{"formula": "SrGa5", "sg": "P6/mmm", "case": "(11-20) surface, 4.6 Å film", "xc": "r2SCAN meta-GGA", "remark": "doubtful", "density of states within about 0.2 eV of the Fermi level [states/eV per atom]": 0.382}
{"formula": "In-Ga-Al compound InGa4Al", "sg": "No. 12", "xc": "DFT (PBEsol)", "remark": "doubtful", "density of states within about 0.2 eV of the Fermi level [states/eV per atom]": 0.397}
{"formula": "TiPt4", "case": "(001) film, about 14 Å thick (on the ordered crystal's own axes)", "xc": "HSE06 hybrid DFT", "density of states within about 0.2 eV of the Fermi level [states/eV per atom]": 0.519}
{"formula": "Zr2C", "sg": "R-3m", "case": "(11-20) surface, 8.3 Å film", "xc": "DFT-LDA", "density of states within about 0.2 eV of the Fermi level [states/eV per atom]": 0.882}
{"formula": "Ba-Mg-Au-Zn compound BaMgAu2Zn2", "sg": "No. 164", "case": "(10-10) slab, 3.9 Å film", "xc": "DFT (PBEsol)", "remark": "doubtful", "density of states within about 0.2 eV of the Fermi level [states/eV per atom]": 0.345}
{"formula": "HfTiVSe6 (hafnium titanium vanadium selenide)", "sg": "No. 8", "case": "two-dimensional (2D) nanosheet, 1 layer", "xc": "r²SCAN+D3(BJ)", "density of states within about 0.2 eV of the Fermi level [states/eV per atom]": 0.333, "spin polarisation near the Fermi level [%]": 69.72, "largest spin moment on one atom [μB]": 1.437}
{"formula": "Fe-Rh compound Fe5Rh", "case": "(100) surface slab, about 13 Å thick", "xc": "r2SCAN meta-GGA", "density of states within about 0.2 eV of the Fermi level [states/eV per atom]": 0.518, "spin polarisation near the Fermi level [%]": -50.12, "largest spin moment on one atom [μB]": 3.169}
{"formula": "(110) Zr6C3O2 surface", "sg": "No. 12", "case": "9.4 Å film", "xc": "BEEF-vdW", "density of states within about 0.2 eV of the Fermi level [states/eV per atom]": 0.554}
{"formula": "Nb-Cu compound NbCu2", "sg": "No. 139", "case": "(100) slab, 6.8 Å film", "xc": "DFT (PBEsol)", "density of states within about 0.2 eV of the Fermi level [states/eV per atom]": 0.803}
{"formula": "Li2UN2 (lithium uranium nitride)", "sg": "No. 164", "case": "(11-20) slab, 8.6 Å film", "xc": "DFT-LDA", "density of states within about 0.2 eV of the Fermi level [states/eV per atom]": 1.069, "spin polarisation near the Fermi level [%]": 47.71, "largest spin moment on one atom [μB]": 1.435}
{"formula": "TaNb4Se2S2", "sg": "No. 12", "xc": "BEEF-vdW", "density of states within about 0.2 eV of the Fermi level [states/eV per atom]": 0.525}
{"formula": "Ti-Cu-Al compound TiCuAl", "sg": "No. 187", "xc": "r2SCAN meta-GGA", "density of states within about 0.2 eV of the Fermi level [states/eV per atom]": 0.705, "mean Fermi velocity [10⁵ m/s]": 3.270}